{"compound": "otherwise H-passivated 4H-SiC(11-20)", "system": "reaction B(CH3)3(g) → B(CH3)2* + CH3* (dissociative adsorption; B(CH3)2 goes to the C atom and CH3 to the Si atom) at two bonded surface atoms (bare Si and bare C), 1.07 nm² cell", "method": "r2SCAN+rVV10", "B-C bond length of the newly formed bond in the product [Å]": 1.62, "C-Si bond length of the newly formed bond in the product [Å]": 1.90}